At the optB88-vdW//rev-vdW-DF2 level, adsorbed CH₃N(CH₃)CH₂CHCH₂ on Al-terminated Ni₂Al₃(101̄1) (remark: the same calculation in rev-vdW-DF2 missed its lab check on binding energies) shows a harmonic free energy of adsorption at 10 Pa (200 °C) of -1.14 eV, a harmonic free energy of adsorption at 10 Pa (300 °C) of -0.82 eV and a harmonic free energy of adsorption at 10 Pa (400 °C) of -0.51 eV.